Computed values

With AM05, we obtain for Sr4Hf3TiO11 in Pm, monoclinic a density of states within about 0.4 eV of the Fermi level of 0.228 states/eV per atom.